compound & symmetry & system & method & substitution energy E$_{sub}$ [eV] \\
\hline
Ga$_{2}$Co & P2$_{1}$/m & Cd-on-Ga substitution (CdGa) (11-fold site), substituted fraction x = 1/24 & PET-OMAD-S (machine-learned potential) & 0.85 \\
AlCu$_{2}$AgS$_{4}$ & I$\bar{4}$2m & Cd-on-Al substitution (CdAl), substituted fraction x = 1/4 & r²SCAN & 2.41 \\
TiZr$_{2}$CN$_{2}$ & P3m1 & Sn-on-Zr substitution (SnZr) (next to 3 C and 3 N), substituted fraction x = 1/8 & PET-OMat-S (machine-learned potential) & 5.97 \\
InZn$_{3}$Pt$_{4}$Sr$_{2}$ & P$\bar{4}$m2 & Sn-on-In substitution (SnIn), substituted fraction x = 1/4 & HSE & -0.11 \\